Relaxed structures from a DFT study of interstitial Ni at the threading edge (a-type) dislocation in SiC (P63mc)

They can include metastable forms and reference structures, such as a clean host or a free molecule. Learned potentials proposed many of the starting structures, and made any amorphous part.

The defect in the dipole's cell (C240NiSi240, charge -1, net moment 1 μB), relaxed in r2SCAN:
481
Lattice="13.9724 -16.1839 0.0157 16.7774 16.1839 -0.0009 0 0 10.0766" pbc="T T T"
Si 10.42 -11.238 0.011
Si 8.996 -8.575 0.011
Si 12.036 -8.589 0.01
Si 7.483 -5.979 0.01
Si 10.503 -5.94 0.01
Si 3.006 -3.275 0.01
Si 8.902 -3.332 0.013
Si 11.852 -3.199 0.012
Si 14.898 -3.144 0.01
Si 18.034 -3.049 0.014
Si 9.946 -0.523 0.01
Si 12.962 -0.446 0.01
Si 16.017 -0.386 0.016
Si 26.499 -0.402 0.013
Si 23.341 -0.296 0.027
Si 19.128 -0.249 0.035
Si 4.051 2.109 0.012
Si 7.652 2.099 0.025
Si 10.853 2.243 0.005
Si 22.56 2.521 0.014
Si 19.815 2.568 0.02
Si 9.011 4.916 0.002
Si 24.186 5.047 0.012
Si 18.184 5.116 0.011
Si 21.186 5.184 0.02
Si 16.618 7.727 0.006
Si 19.652 7.718 0.011
Si 22.727 7.676 0.01
Si 21.2 10.24 0.008
Si 18.17 10.339 0.006
Si 15.132 10.392 0.001
Si 16.808 13.043 0.003
Si 4.804 -0.776 0.08
Si 7.11 -0.803 0.115
C 14.848 -13.967 1.901
C 10.43 -11.251 1.893
C 13.498 -11.275 1.9
C 16.631 -11.313 1.909
C 8.996 -8.599 1.889
C 12.038 -8.605 1.896
C 15.117 -8.589 1.903
C 18.233 -8.568 1.906
C 21.332 -8.54 1.909
C 7.482 -6.013 1.882
C 10.501 -5.964 1.892
C 13.529 -5.904 1.899
C 16.616 -5.846 1.902
C 22.902 -5.766 1.904
C 19.756 -5.735 1.907
C 5.956 -3.477 1.854
C 8.904 -3.365 1.889
C 3.021 -3.269 1.892
C 11.85 -3.225 1.9
C 14.885 -3.165 1.902
C 18.02 -3.055 1.91
C 24.619 -3.085 1.9
C 21.414 -3.003 1.897
C 7.291 -0.76 1.941
C 4.674 -0.686 1.93
C 1.837 -0.496 1.878
C 10.031 -0.545 1.89
C 12.971 -0.457 1.895
C 15.989 -0.391 1.902
C 26.545 -0.413 1.9
C 29.595 -0.445 1.899
C 23.47 -0.342 1.903
C 18.975 -0.127 1.911
C 4.111 2.095 1.898
C 7.509 2.058 1.907
C 10.778 2.215 1.897
C 13.879 2.298 1.888
C 25.494 2.305 1.885
C 28.519 2.251 1.894
C 16.831 2.414 1.872
C 22.567 2.459 1.88
C 19.713 2.603 1.879
C 5.821 4.815 1.894
C 8.978 4.888 1.902
C 12.104 4.975 1.895
C 15.155 5.041 1.888
C 24.189 5.018 1.887
C 18.151 5.117 1.886
C 21.182 5.13 1.89
C 22.723 7.644 1.885
C 10.471 7.672 1.894
C 13.562 7.7 1.89
C 16.609 7.72 1.889
C 19.651 7.689 1.887
C 21.199 10.212 1.88
C 18.176 10.327 1.888
C 12.056 10.386 1.888
C 15.137 10.377 1.888
C 16.817 13.029 1.89
C 13.765 13.062 1.888
C 20.425 -0.101 2.337
Si 13.212 -14.861 2.529
Si 11.921 -12.162 2.528
Si 15.02 -12.184 2.526
Si 10.5 -9.493 2.529
Si 13.566 -9.494 2.529
Si 16.671 -9.494 2.528
Si 19.79 -9.507 2.526
Si 8.998 -6.864 2.528
Si 5.946 -6.826 2.528
Si 12.029 -6.837 2.529
Si 15.094 -6.785 2.528
Si 18.211 -6.715 2.528
Si 21.324 -6.676 2.53
Si 4.447 -4.255 2.52
Si 7.453 -4.298 2.521
Si 10.419 -4.213 2.526
Si 13.411 -4.117 2.529
Si 16.508 -4.034 2.533
Si 26.134 -4.006 2.532
Si 19.717 -3.863 2.545
Si 22.967 -3.941 2.536
Si 5.974 -1.778 2.515
Si 8.725 -1.619 2.526
Si 3.189 -1.508 2.536
Si 11.572 -1.438 2.526
Si 14.564 -1.373 2.527
Si 17.649 -1.263 2.544
Si 24.922 -1.302 2.529
Si 28.005 -1.346 2.531
Si 21.808 -1.22 2.486
Si 5.723 0.968 2.472
Si 9.291 1.179 2.508
Si 2.373 1.253 2.507
Si 12.443 1.319 2.519
Si 15.473 1.389 2.525
Si 23.928 1.447 2.536
Si 26.926 1.357 2.53
Si 18.359 1.585 2.524
Si 4.213 3.913 2.502
Si 7.423 3.896 2.502
Si 10.596 4.02 2.513
Si 13.684 4.088 2.519
Si 25.649 4.071 2.527
Si 16.696 4.167 2.523
Si 22.65 4.196 2.532
Si 19.674 4.285 2.535
Si 8.929 6.727 2.516
Si 12.035 6.779 2.519
Si 15.099 6.81 2.522
Si 18.126 6.841 2.528
Si 21.182 6.838 2.532
Si 24.23 6.752 2.529
Si 19.664 9.409 2.527
Si 10.478 9.496 2.516
Si 13.584 9.485 2.519
Si 16.637 9.47 2.524
Si 15.254 12.147 2.52
Si 18.265 12.075 2.525
Si 17.063 14.803 2.518
Si 21.075 1.635 2.612
C 5.954 -1.866 4.332
C 13.266 -14.865 4.428
C 11.947 -12.167 4.424
C 15.039 -12.188 4.426
C 10.511 -9.495 4.42
C 13.573 -9.501 4.425
C 16.674 -9.499 4.43
C 19.792 -9.519 4.435
C 9.001 -6.872 4.411
C 5.942 -6.834 4.409
C 12.026 -6.849 4.42
C 15.084 -6.797 4.428
C 18.203 -6.729 4.435
C 21.318 -6.675 4.436
C 4.44 -4.283 4.393
C 7.452 -4.328 4.397
C 10.412 -4.239 4.41
C 13.381 -4.135 4.423
C 16.469 -4.054 4.435
C 26.144 -4.001 4.434
C 19.67 -3.873 4.444
C 22.928 -3.869 4.441
C 8.749 -1.696 4.406
C 3.231 -1.53 4.411
C 11.524 -1.465 4.42
C 14.498 -1.398 4.421
C 28.052 -1.354 4.426
C 17.56 -1.298 4.424
C 24.953 -1.285 4.419
C 5.661 1.052 4.418
C 9.262 1.178 4.425
C 2.412 1.257 4.418
C 12.388 1.308 4.423
C 15.42 1.367 4.422
C 26.989 1.353 4.423
C 18.347 1.519 4.415
C 24.033 1.491 4.414
C 4.217 3.922 4.413
C 7.414 3.87 4.417
C 10.581 4.009 4.418
C 13.664 4.073 4.419
C 16.685 4.138 4.419
C 25.681 4.082 4.42
C 19.68 4.246 4.414
C 22.672 4.217 4.411
C 8.921 6.715 4.419
C 12.027 6.774 4.419
C 15.095 6.798 4.417
C 18.125 6.822 4.413
C 21.177 6.833 4.41
C 24.237 6.759 4.414
C 19.66 9.398 4.406
C 10.468 9.507 4.421
C 13.588 9.481 4.417
C 16.643 9.46 4.412
C 15.276 12.138 4.413
C 18.282 12.065 4.405
C 17.113 14.788 4.414
Ni 21.209 -0.502 4.496
C 21.195 1.583 4.454
Si 14.879 -13.973 5.049
Si 10.449 -11.252 5.05
Si 13.512 -11.283 5.047
Si 16.636 -11.317 5.042
Si 9 -8.604 5.049
Si 12.042 -8.612 5.048
Si 15.116 -8.597 5.046
Si 18.231 -8.575 5.046
Si 21.331 -8.54 5.046
Si 7.477 -6.033 5.047
Si 10.495 -5.98 5.048
Si 13.516 -5.915 5.047
Si 16.601 -5.856 5.048
Si 19.74 -5.736 5.043
Si 22.883 -5.716 5.048
Si 3.043 -3.285 5.039
Si 11.818 -3.241 5.046
Si 14.843 -3.175 5.046
Si 17.966 -3.062 5.047
Si 24.616 -3.05 5.046
Si 21.266 -2.819 5.027
Si 4.787 -0.704 5.005
Si 12.905 -0.473 5.05
Si 15.921 -0.412 5.042
Si 26.585 -0.415 5.045
Si 18.963 -0.208 5.023
Si 23.494 -0.232 5.002
Si 7.503 2.018 5.041
Si 4.11 2.109 5.024
Si 10.756 2.209 5.041
Si 28.557 2.241 5.05
Si 13.853 2.278 5.046
Si 5.822 4.807 5.032
Si 8.971 4.87 5.029
Si 12.095 4.965 5.037
Si 15.153 5.019 5.043
Si 24.204 5.021 5.049
Si 18.16 5.078 5.049
Si 21.18 5.105 5.044
Si 22.718 7.631 5.048
Si 10.464 7.676 5.034
Si 13.563 7.693 5.039
Si 16.614 7.703 5.043
Si 19.649 7.674 5.046
Si 21.195 10.195 5.046
Si 18.184 10.318 5.041
Si 12.058 10.393 5.036
Si 15.148 10.37 5.04
Si 16.845 13.02 5.039
Si 13.789 13.061 5.035
Si 5.95 -3.523 5.051
Si 8.892 -3.42 5.053
Si 7.263 -1.018 5.1
Si 9.961 -0.562 5.067
Si 1.911 -0.505 5.059
Si 29.651 -0.453 5.055
Si 25.55 2.318 5.052
Si 16.84 2.364 5.056
Si 19.754 2.497 5.052
Si 22.628 2.476 5.054
C 14.868 -13.967 6.944
C 13.506 -11.27 6.937
C 16.629 -11.309 6.938
C 10.444 -11.243 6.936
C 9.006 -8.579 6.929
C 12.041 -8.595 6.935
C 15.115 -8.588 6.94
C 18.233 -8.577 6.945
C 21.332 -8.543 6.945
C 7.483 -6 6.922
C 10.493 -5.946 6.93
C 13.519 -5.898 6.937
C 16.609 -5.851 6.945
C 19.744 -5.741 6.945
C 22.873 -5.721 6.947
C 5.951 -3.5 6.912
C 3.038 -3.282 6.909
C 8.868 -3.35 6.919
C 11.812 -3.219 6.931
C 14.855 -3.166 6.938
C 17.992 -3.072 6.949
C 24.591 -3.055 6.945
C 5.129 -0.786 6.879
C 6.769 -0.808 6.893
C 2.035 -0.51 6.941
C 9.803 -0.547 6.944
C 12.865 -0.465 6.937
C 29.679 -0.45 6.942
C 15.899 -0.414 6.932
C 26.601 -0.415 6.936
C 18.893 -0.308 6.938
C 23.561 -0.322 6.914
C 4.109 2.113 6.928
C 7.587 2.091 6.938
C 10.796 2.23 6.937
C 28.547 2.25 6.939
C 13.876 2.293 6.936
C 25.529 2.311 6.94
C 16.868 2.356 6.942
C 22.64 2.547 6.917
C 19.748 2.569 6.918
C 5.831 4.798 6.933
C 8.995 4.903 6.925
C 12.11 4.987 6.929
C 15.166 5.03 6.93
C 18.161 5.109 6.927
C 24.21 5.054 6.929
C 21.184 5.167 6.913
C 10.467 7.689 6.929
C 13.566 7.706 6.929
C 16.614 7.723 6.926
C 19.647 7.705 6.921
C 22.724 7.667 6.923
C 21.195 10.22 6.919
C 18.18 10.335 6.921
C 12.05 10.403 6.93
C 15.143 10.385 6.927
C 16.844 13.032 6.922
C 13.775 13.069 6.925
C 21.285 -2.849 6.961
Si 4.576 -2.495 7.55
Si 16.523 -13.111 7.571
Si 13.358 -13.049 7.57
Si 11.991 -10.367 7.569
Si 15.083 -10.39 7.567
Si 18.229 -10.43 7.568
Si 8.965 -10.315 7.571
Si 7.488 -7.716 7.569
Si 10.521 -7.703 7.569
Si 13.567 -7.689 7.568
Si 16.66 -7.669 7.567
Si 19.774 -7.605 7.566
Si 22.873 -7.576 7.566
Si 5.955 -5.185 7.568
Si 8.961 -5.096 7.572
Si 11.966 -5.003 7.566
Si 15.022 -4.963 7.566
Si 18.129 -4.881 7.565
Si 24.482 -4.853 7.564
Si 21.301 -4.756 7.559
Si 7.339 -2.546 7.573
Si 10.244 -2.329 7.568
Si 13.255 -2.255 7.564
Si 16.327 -2.195 7.565
Si 26.247 -2.186 7.565
Si 23.061 -2.064 7.555
Si 19.491 -2.046 7.573
Si 3.755 0.34 7.569
Si 8.088 0.337 7.589
Si 0.559 0.445 7.561
Si 11.235 0.452 7.571
Si 14.297 0.509 7.567
Si 25.157 0.543 7.567
Si 28.207 0.481 7.57
Si 17.302 0.58 7.573
Si 22.324 0.844 7.551
Si 20.102 0.878 7.563
Si 5.841 2.928 7.57
Si 9.128 3.094 7.559
Si 12.283 3.193 7.562
Si 27.077 3.175 7.573
Si 15.326 3.251 7.566
Si 24.132 3.323 7.577
Si 18.258 3.374 7.572
Si 21.197 3.469 7.566
Si 7.39 5.779 7.553
Si 10.522 5.867 7.555
Si 13.617 5.918 7.559
Si 16.646 5.968 7.565
Si 19.661 5.986 7.569
Si 22.715 5.951 7.57
Si 21.188 8.506 7.566
Si 12.019 8.603 7.556
Si 15.098 8.613 7.56
Si 18.142 8.589 7.563
Si 19.726 11.156 7.561
Si 13.63 11.29 7.555
Si 16.701 11.262 7.559
Si 18.42 13.9 7.558
Si 15.376 13.961 7.555
C 7.491 -7.698 9.449
C 5.96 -5.153 9.44
C 4.52 -2.48 9.433
C 7.397 -2.504 9.44
C 3.567 0.368 9.437
C 8.283 0.376 9.445
C 22.035 0.85 9.443
C 15.36 3.276 9.449
C 24.094 3.323 9.449
C 18.294 3.389 9.44
C 21.2 3.523 9.433
C 16.655 5.979 9.45
C 19.664 6.009 9.447
C 22.72 5.972 9.447
C 21.194 8.521 9.448
C 18.372 13.913 9.449
C 14.435 -15.725 9.461
C 16.494 -13.102 9.474
C 13.322 -13.038 9.465
C 11.979 -10.359 9.461
C 15.073 -10.382 9.469
C 18.229 -10.433 9.474
C 8.953 -10.31 9.454
C 10.522 -7.695 9.457
C 13.569 -7.678 9.465
C 16.665 -7.664 9.469
C 19.774 -7.603 9.473
C 22.876 -7.581 9.471
C 8.978 -5.078 9.454
C 11.982 -4.987 9.462
C 15.04 -4.95 9.465
C 18.144 -4.875 9.47
C 24.473 -4.857 9.466
C 21.307 -4.78 9.467
C 10.295 -2.305 9.457
C 13.306 -2.239 9.462
C 16.38 -2.182 9.469
C 26.206 -2.183 9.466
C 19.565 -2.062 9.502
C 23.019 -2.086 9.468
C 11.341 0.476 9.454
C 14.386 0.531 9.459
C 28.128 0.491 9.462
C 17.429 0.614 9.461
C 25.035 0.555 9.463
C 20.404 0.89 9.453
C 5.845 2.886 9.468
C 9.159 3.11 9.467
C 12.319 3.211 9.459
C 27.039 3.188 9.457
C 7.39 5.778 9.461
C 10.532 5.875 9.459
C 13.628 5.931 9.454
C 12.019 8.608 9.454
C 15.096 8.621 9.453
C 18.139 8.6 9.451
C 19.713 11.164 9.45
C 13.615 11.296 9.452
C 16.686 11.273 9.453
C 15.332 13.969 9.45
Si 14.816 -13.962 10.088
Si 13.485 -11.264 10.087
Si 16.613 -11.303 10.088
Si 15.113 -8.579 10.086
Si 18.233 -8.571 10.085
Si 21.332 -8.538 10.086
Si 13.532 -5.884 10.085
Si 16.623 -5.835 10.083
Si 19.75 -5.741 10.084
Si 22.879 -5.734 10.081
Si 5.952 -3.437 10.069
Si 24.569 -3.049 10.083
Si 21.317 -2.917 10.076
Si 1.903 -0.498 10.071
Si 29.594 -0.44 10.089
Si 13.936 2.307 10.08
Si 25.464 2.314 10.086
Si 28.491 2.256 10.086
Si 16.927 2.381 10.076
Si 5.831 4.797 10.071
Si 12.131 4.997 10.078
Si 15.186 5.044 10.079
Si 10.475 7.693 10.073
Si 13.57 7.715 10.077
Si 12.042 10.409 10.072
Si 13.741 13.08 10.074

The defect in the dipole's cell (C240NiSi240, charge -2), relaxed in r2SCAN:
481
Lattice="13.9724 -16.1839 0.0157 16.7774 16.1839 -0.0009 0 0 10.0766" pbc="T T T"
Si 7.482 -5.98 0.008
Si 10.502 -5.939 0.008
Si 3.004 -3.276 0.008
Si 8.901 -3.331 0.011
Si 11.852 -3.198 0.011
Si 14.901 -3.141 0.01
Si 18.039 -3.044 0.02
Si 9.946 -0.523 0.009
Si 12.963 -0.445 0.01
Si 16.022 -0.382 0.019
Si 26.494 -0.4 0.012
Si 23.337 -0.293 0.022
Si 19.133 -0.246 0.039
Si 4.051 2.109 0.01
Si 7.652 2.1 0.023
Si 10.854 2.243 0.004
Si 19.814 2.564 0.017
Si 9.011 4.916 0.001
Si 24.184 5.044 0.008
Si 18.184 5.112 0.007
Si 21.185 5.18 0.016
Si 16.617 7.726 0.003
Si 19.65 7.715 0.008
Si 22.726 7.674 0.007
Si 21.198 10.238 0.005
Si 18.168 10.338 0.004
Si 16.805 13.043 0.001
Si 4.802 -0.777 0.079
Si 7.107 -0.802 0.113
C 14.848 -13.967 1.899
C 10.429 -11.251 1.89
C 13.498 -11.275 1.898
C 16.63 -11.314 1.908
C 8.995 -8.598 1.887
C 12.037 -8.604 1.894
C 15.116 -8.589 1.902
C 18.232 -8.568 1.906
C 21.332 -8.541 1.909
C 7.481 -6.012 1.88
C 10.5 -5.963 1.89
C 13.528 -5.904 1.898
C 16.616 -5.845 1.902
C 22.902 -5.766 1.907
C 19.755 -5.736 1.91
C 5.954 -3.478 1.852
C 8.902 -3.363 1.888
C 3.019 -3.27 1.89
C 11.848 -3.224 1.899
C 14.885 -3.164 1.902
C 18.022 -3.053 1.914
C 24.617 -3.085 1.9
C 21.414 -3.014 1.887
C 7.286 -0.758 1.94
C 4.671 -0.688 1.928
C 1.836 -0.496 1.876
C 10.028 -0.544 1.888
C 12.969 -0.456 1.895
C 15.988 -0.391 1.903
C 26.546 -0.413 1.898
C 29.595 -0.445 1.897
C 23.484 -0.337 1.881
C 18.966 -0.127 1.894
C 4.111 2.094 1.896
C 7.51 2.059 1.905
C 10.778 2.216 1.896
C 13.879 2.298 1.887
C 25.494 2.306 1.881
C 28.518 2.252 1.891
C 16.834 2.414 1.871
C 22.569 2.46 1.87
C 19.713 2.602 1.872
C 5.821 4.815 1.893
C 8.978 4.888 1.902
C 12.104 4.975 1.894
C 15.155 5.041 1.886
C 24.188 5.018 1.883
C 18.151 5.117 1.882
C 21.182 5.13 1.885
C 22.723 7.644 1.882
C 10.47 7.672 1.893
C 13.562 7.7 1.889
C 16.609 7.72 1.887
C 19.651 7.688 1.884
C 21.198 10.211 1.878
C 18.175 10.327 1.886
C 12.054 10.386 1.888
C 15.136 10.377 1.887
C 16.816 13.029 1.888
C 13.763 13.062 1.887
C 20.441 -0.101 2.275
Si 21.804 -1.21 2.448
Si 13.209 -14.861 2.527
Si 11.919 -12.163 2.525
Si 15.019 -12.184 2.523
Si 10.498 -9.494 2.526
Si 13.565 -9.494 2.527
Si 16.671 -9.493 2.527
Si 19.79 -9.505 2.526
Si 8.998 -6.864 2.526
Si 5.945 -6.828 2.526
Si 12.029 -6.836 2.527
Si 15.095 -6.783 2.528
Si 18.213 -6.712 2.53
Si 21.324 -6.671 2.532
Si 4.446 -4.257 2.518
Si 7.452 -4.298 2.518
Si 10.419 -4.211 2.525
Si 13.412 -4.115 2.528
Si 16.513 -4.029 2.535
Si 26.128 -4.003 2.532
Si 22.959 -3.935 2.542
Si 5.971 -1.779 2.513
Si 8.723 -1.617 2.524
Si 3.186 -1.51 2.534
Si 11.571 -1.436 2.525
Si 14.568 -1.371 2.528
Si 24.914 -1.298 2.53
Si 28.001 -1.345 2.53
Si 5.726 0.965 2.47
Si 9.293 1.181 2.507
Si 2.372 1.253 2.505
Si 12.446 1.32 2.518
Si 15.479 1.388 2.525
Si 23.923 1.441 2.531
Si 26.921 1.357 2.527
Si 18.366 1.574 2.524
Si 4.213 3.913 2.5
Si 7.424 3.897 2.501
Si 10.596 4.021 2.512
Si 13.686 4.087 2.518
Si 25.646 4.068 2.523
Si 16.698 4.163 2.521
Si 22.648 4.189 2.526
Si 19.675 4.277 2.531
Si 8.929 6.728 2.516
Si 24.228 6.75 2.525
Si 12.034 6.78 2.518
Si 15.099 6.809 2.52
Si 18.125 6.838 2.525
Si 21.181 6.834 2.529
Si 19.662 9.407 2.525
Si 10.475 9.498 2.517
Si 13.581 9.486 2.518
Si 16.635 9.469 2.522
Si 15.25 12.148 2.519
Si 18.263 12.074 2.523
Si 17.06 14.803 2.516
Si 19.726 -3.855 2.552
Si 17.661 -1.255 2.553
Si 21.077 1.613 2.593
C 5.952 -1.866 4.33
C 13.264 -14.866 4.426
C 11.945 -12.168 4.421
C 15.037 -12.189 4.424
C 10.51 -9.495 4.417
C 13.572 -9.501 4.423
C 16.673 -9.5 4.429
C 19.791 -9.518 4.435
C 9 -6.872 4.409
C 5.941 -6.834 4.406
C 12.025 -6.848 4.418
C 15.082 -6.797 4.428
C 18.202 -6.729 4.436
C 21.317 -6.673 4.438
C 4.439 -4.283 4.391
C 7.451 -4.328 4.395
C 10.41 -4.237 4.408
C 13.38 -4.134 4.423
C 16.467 -4.054 4.436
C 26.144 -4 4.434
C 19.668 -3.869 4.449
C 22.929 -3.865 4.445
C 8.747 -1.694 4.404
C 3.228 -1.531 4.409
C 11.523 -1.463 4.419
C 14.499 -1.396 4.422
C 28.047 -1.353 4.425
C 17.564 -1.297 4.433
C 24.94 -1.283 4.419
Ni 21.218 -0.53 4.439
C 5.661 1.049 4.416
C 9.263 1.179 4.424
C 2.411 1.256 4.416
C 12.388 1.308 4.422
C 15.421 1.366 4.421
C 26.986 1.353 4.42
C 18.351 1.509 4.414
C 24.026 1.481 4.41
C 21.192 1.593 4.427
C 4.216 3.922 4.411
C 7.414 3.871 4.415
C 10.58 4.01 4.417
C 13.664 4.073 4.417
C 16.685 4.137 4.416
C 25.679 4.08 4.416
C 19.678 4.247 4.409
C 22.672 4.218 4.405
C 8.921 6.716 4.419
C 12.026 6.774 4.418
C 15.094 6.798 4.415
C 18.124 6.823 4.41
C 21.176 6.832 4.406
C 24.237 6.759 4.411
C 19.659 9.398 4.403
C 10.467 9.508 4.422
C 13.587 9.481 4.416
C 16.642 9.46 4.41
C 15.274 12.139 4.412
C 18.28 12.065 4.403
C 17.11 14.788 4.412
Si 14.876 -13.974 5.047
Si 10.444 -11.255 5.046
Si 13.509 -11.284 5.044
Si 16.635 -11.317 5.04
Si 8.998 -8.605 5.046
Si 12.04 -8.612 5.046
Si 15.115 -8.596 5.045
Si 18.23 -8.572 5.045
Si 21.331 -8.534 5.046
Si 7.476 -6.033 5.045
Si 10.494 -5.979 5.046
Si 13.516 -5.914 5.046
Si 16.602 -5.853 5.048
Si 19.74 -5.723 5.044
Si 22.881 -5.704 5.048
Si 5.949 -3.523 5.049
Si 3.041 -3.287 5.037
Si 11.818 -3.24 5.045
Si 14.845 -3.173 5.046
Si 17.97 -3.057 5.048
Si 24.608 -3.046 5.043
Si 21.258 -2.756 5.047
Si 4.784 -0.705 5.002
Si 12.908 -0.474 5.049
Si 15.933 -0.416 5.043
Si 26.569 -0.417 5.041
Si 23.434 -0.253 5.002
Si 19.014 -0.231 5.039
Si 7.506 2.02 5.04
Si 4.109 2.109 5.022
Si 10.759 2.21 5.04
Si 28.551 2.239 5.047
Si 13.857 2.276 5.045
Si 25.538 2.31 5.046
Si 19.759 2.488 5.042
Si 22.62 2.468 5.042
Si 5.821 4.809 5.03
Si 8.972 4.872 5.028
Si 12.096 4.966 5.035
Si 15.156 5.016 5.041
Si 24.2 5.018 5.044
Si 18.161 5.074 5.045
Si 21.179 5.099 5.038
Si 22.716 7.628 5.044
Si 10.464 7.679 5.033
Si 13.563 7.693 5.038
Si 16.614 7.701 5.041
Si 19.648 7.672 5.042
Si 21.193 10.194 5.043
Si 18.182 10.316 5.039
Si 12.056 10.396 5.035
Si 15.145 10.37 5.038
Si 16.842 13.02 5.037
Si 13.783 13.062 5.033
Si 8.891 -3.419 5.051
Si 7.26 -1.014 5.097
Si 9.961 -0.561 5.066
Si 1.907 -0.506 5.057
Si 29.644 -0.454 5.052
Si 16.849 2.356 5.053
C 14.867 -13.968 6.941
C 13.505 -11.271 6.935
C 16.628 -11.309 6.936
C 10.443 -11.244 6.932
C 9.005 -8.579 6.926
C 12.04 -8.595 6.933
C 15.114 -8.588 6.939
C 18.232 -8.577 6.945
C 21.331 -8.543 6.945
C 7.482 -6 6.92
C 10.492 -5.946 6.928
C 13.518 -5.897 6.937
C 16.608 -5.851 6.946
C 19.742 -5.743 6.946
C 22.872 -5.722 6.948
C 5.95 -3.501 6.91
C 3.036 -3.283 6.907
C 8.866 -3.349 6.917
C 11.811 -3.218 6.93
C 14.854 -3.165 6.939
C 24.589 -3.056 6.944
C 5.127 -0.786 6.876
C 6.767 -0.808 6.891
C 2.033 -0.51 6.939
C 9.802 -0.547 6.943
C 12.863 -0.465 6.936
C 29.677 -0.45 6.94
C 15.894 -0.413 6.932
C 26.6 -0.415 6.933
C 23.567 -0.324 6.92
C 4.108 2.113 6.926
C 7.586 2.091 6.937
C 10.795 2.231 6.936
C 28.545 2.25 6.936
C 13.875 2.293 6.935
C 25.528 2.31 6.934
C 16.866 2.355 6.938
C 22.637 2.544 6.908
C 19.746 2.566 6.91
C 5.831 4.798 6.932
C 8.995 4.904 6.924
C 12.109 4.987 6.928
C 15.165 5.03 6.928
C 18.16 5.108 6.923
C 24.209 5.054 6.924
C 21.183 5.165 6.908
C 10.467 7.689 6.929
C 13.565 7.706 6.928
C 16.613 7.722 6.924
C 19.646 7.704 6.918
C 22.723 7.666 6.92
C 21.194 10.219 6.916
C 18.179 10.334 6.919
C 12.049 10.403 6.93
C 15.142 10.385 6.926
C 16.842 13.032 6.921
C 13.773 13.069 6.924
C 17.991 -3.074 6.952
C 21.282 -2.864 6.979
C 18.877 -0.311 6.955
Si 4.574 -2.496 7.548
Si 22.317 0.836 7.54
Si 16.521 -13.111 7.569
Si 13.354 -13.049 7.567
Si 11.989 -10.368 7.566
Si 15.081 -10.389 7.565
Si 18.228 -10.428 7.566
Si 8.962 -10.318 7.567
Si 7.486 -7.717 7.566
Si 10.52 -7.703 7.567
Si 13.566 -7.688 7.566
Si 16.66 -7.667 7.567
Si 19.773 -7.601 7.566
Si 22.873 -7.572 7.566
Si 5.953 -5.186 7.566
Si 8.96 -5.096 7.57
Si 11.966 -5.003 7.565
Si 15.022 -4.961 7.566
Si 18.131 -4.878 7.567
Si 24.478 -4.85 7.564
Si 21.299 -4.751 7.564
Si 7.338 -2.546 7.571
Si 10.244 -2.329 7.566
Si 13.257 -2.254 7.564
Si 16.331 -2.193 7.565
Si 26.24 -2.185 7.563
Si 23.054 -2.063 7.557
Si 19.493 -2.044 7.581
Si 3.753 0.339 7.566
Si 8.088 0.337 7.587
Si 0.555 0.444 7.559
Si 11.236 0.452 7.57
Si 14.299 0.508 7.566
Si 25.151 0.539 7.564
Si 28.201 0.479 7.566
Si 17.302 0.577 7.576
Si 20.1 0.871 7.556
Si 5.841 2.929 7.569
Si 9.129 3.096 7.558
Si 12.285 3.193 7.561
Si 15.329 3.248 7.564
Si 27.072 3.173 7.568
Si 24.128 3.317 7.57
Si 18.259 3.369 7.566
Si 21.194 3.462 7.559
Si 7.389 5.782 7.552
Si 10.522 5.868 7.554
Si 13.618 5.918 7.558
Si 22.713 5.947 7.566
Si 16.646 5.966 7.562
Si 19.66 5.982 7.564
Si 21.187 8.504 7.563
Si 12.018 8.605 7.555
Si 15.097 8.612 7.558
Si 18.141 8.587 7.56
Si 19.724 11.155 7.559
Si 13.627 11.291 7.554
Si 16.699 11.262 7.557
Si 18.417 13.9 7.556
Si 15.371 13.96 7.553
C 8.952 -10.309 9.45
C 7.49 -7.698 9.446
C 5.959 -5.153 9.438
C 4.519 -2.481 9.431
C 7.395 -2.504 9.438
C 3.566 0.367 9.435
C 8.281 0.376 9.444
C 20.403 0.894 9.444
C 22.034 0.853 9.433
C 15.359 3.277 9.447
C 24.094 3.324 9.441
C 18.293 3.389 9.435
C 21.199 3.523 9.426
C 16.654 5.979 9.447
C 19.663 6.009 9.443
C 22.719 5.972 9.443
C 21.193 8.521 9.445
C 18.138 8.6 9.448
C 19.712 11.163 9.448
C 18.371 13.912 9.447
C 15.33 13.969 9.449
C 14.435 -15.725 9.459
C 16.494 -13.102 9.472
C 13.322 -13.037 9.462
C 11.978 -10.358 9.459
C 15.073 -10.382 9.467
C 18.228 -10.433 9.473
C 10.521 -7.694 9.455
C 13.568 -7.678 9.463
C 16.664 -7.664 9.469
C 19.772 -7.605 9.473
C 22.875 -7.583 9.471
C 8.977 -5.077 9.452
C 11.981 -4.987 9.461
C 15.039 -4.95 9.465
C 18.144 -4.875 9.473
C 24.471 -4.857 9.467
C 21.306 -4.789 9.469
C 10.293 -2.305 9.456
C 13.305 -2.238 9.462
C 16.381 -2.181 9.47
C 26.204 -2.182 9.465
C 19.566 -2.064 9.506
C 23.018 -2.088 9.468
C 11.339 0.476 9.453
C 14.382 0.532 9.458
C 28.129 0.491 9.459
C 17.419 0.622 9.457
C 25.04 0.56 9.457
C 5.844 2.886 9.466
C 9.158 3.11 9.466
C 12.318 3.211 9.458
C 27.039 3.189 9.453
C 7.389 5.777 9.46
C 10.531 5.875 9.458
C 13.627 5.932 9.453
C 12.017 8.608 9.454
C 15.095 8.622 9.451
C 13.613 11.296 9.451
C 16.685 11.273 9.451
Si 14.814 -13.962 10.086
Si 13.484 -11.264 10.085
Si 16.612 -11.303 10.087
Si 10.418 -11.239 10.084
Si 8.995 -8.576 10.085
Si 12.035 -8.589 10.084
Si 15.113 -8.578 10.085
Si 18.234 -8.57 10.085
Si 21.332 -8.536 10.086
Si 13.534 -5.883 10.084
Si 16.626 -5.832 10.085
Si 19.752 -5.739 10.087
Si 22.876 -5.733 10.084
Si 5.95 -3.438 10.067
Si 24.562 -3.046 10.084
Si 21.315 -2.919 10.078
Si 1.901 -0.499 10.069
Si 29.59 -0.44 10.087
Si 13.938 2.307 10.078
Si 25.461 2.312 10.081
Si 28.488 2.255 10.083
Si 16.929 2.378 10.074
Si 22.559 2.518 10.084
Si 5.831 4.798 10.07
Si 12.131 4.997 10.077
Si 15.186 5.043 10.077
Si 10.474 7.694 10.073
Si 13.568 7.715 10.075
Si 12.038 10.411 10.072
Si 15.129 10.393 10.076
Si 13.736 13.081 10.073
